DFT results

Calculations on a C atom (bonded to 4 Si at 1.87 to 1.90 Å; 2.2 Å into the 4H-SiC from the interface) in a stack of nitrided SiO₂ layer on (112̄0)-oriented 4H-SiC with hybrid DFT (HSE06) (remark: one small model of the interface) yield a q_C (IAO, ground state) of -1.09 e.